Simulation summary

ωB97M-V/SMD//B3LYP-D4 gives the aqueous cleavage of the Si-N bond of Si(OH)3-NHSiH3 (a cluster model of silicon nitride) by acetic acid (microsolvated by 3 extra waters, 1 mol/L etchant, associative route) (remark: this method missed its lab check; ωB97M-V's Si-N barriers are far below those from measured etch rates) a gas-phase electronic energy term in the Gibbs free energy barrier ΔG‡ at 25 °C of -6.0 kJ mol⁻¹, a contribution of implicit solvation to the free energy of activation at 25 °C of -3.1 kJ mol⁻¹, a ZPE contribution to ΔG‡ at 25 °C of 8.1 kJ mol⁻¹, a thermal enthalpy contribution to the Gibbs free energy of activation at 25 °C of -2.0 kJ mol⁻¹ and a −TΔS contribution to ΔG‡ at 25 °C of 55.7 kJ mol⁻¹.
ωB97M-V/SMD//B3LYP-D4 gives the aqueous reaction Si(NHSiH3)2(OH)-NHSiH3 + HF + H3PO4 (Si–N cleavage, silicon nitride cluster model) (associative mechanism, 3 additional explicit waters, preformed etchant complex at 1 mol/L) (remark: this method missed its lab check; another path, with a much lower barrier, may be taken instead; ωB97M-V's Si-N barriers are far below those from measured etch rates) a gas-phase electronic energy term in the Gibbs free energy barrier ΔG‡ at 25 °C of 115.2 kJ mol⁻¹, a contribution of implicit solvation to the free energy of activation at 25 °C of -18.8 kJ mol⁻¹, a ZPE contribution to ΔG‡ at 25 °C of -10.5 kJ mol⁻¹, a thermal enthalpy contribution to the Gibbs free energy of activation at 25 °C of 2.2 kJ mol⁻¹ and a −TΔS contribution to ΔG‡ at 25 °C of -7.2 kJ mol⁻¹.
ωB97M-V/SMD//B3LYP-D4 gives Ge–Si bond cleavage in GeH2(SiH3)-SiH3 (a cluster model of SiGe) by HCl in aqueous solution (3 extra explicit H2O, [preassociated etchant] = 1 M, direct route, no adduct) (remark: this method missed its lab check; ωB97M-V's barriers for Ge and SiGe are far above those from measured etch rates) a gas-phase electronic energy term in the Gibbs free energy barrier ΔG‡ at 25 °C of 112.7 kJ mol⁻¹, a contribution of implicit solvation to the free energy of activation at 25 °C of 11.4 kJ mol⁻¹, a ZPE contribution to ΔG‡ at 25 °C of -11.4 kJ mol⁻¹, a thermal enthalpy contribution to the Gibbs free energy of activation at 25 °C of 7.9 kJ mol⁻¹ and a −TΔS contribution to ΔG‡ at 25 °C of 31.9 kJ mol⁻¹.
ωB97M-V/SMD//B3LYP-D4 predicts that the Zr-N bond-breaking reaction in wet etching of an oxidized zirconium nitride surface (modeled as the cluster Zr(OH)3-NH2) by aqueous OH⁻ (extra explicit H2O: 3, etchant: 1 mol/L, reaction type: hydrolysis) (remark: this method missed its lab check; the metal has fewer neighbors than in many solids, so may react far more easily than its film; the metal may hold too few waters; ωB97M-V's barriers on metals are below measured ones) has a gas-phase electronic energy term in the Gibbs free energy barrier ΔG‡ at 25 °C of -8.5 kJ mol⁻¹, a contribution of implicit solvation to the free energy of activation at 25 °C of 42.3 kJ mol⁻¹, a ZPE contribution to ΔG‡ at 25 °C of 2.2 kJ mol⁻¹, a thermal enthalpy contribution to the Gibbs free energy of activation at 25 °C of -3.3 kJ mol⁻¹ and a −TΔS contribution to ΔG‡ at 25 °C of 7.3 kJ mol⁻¹.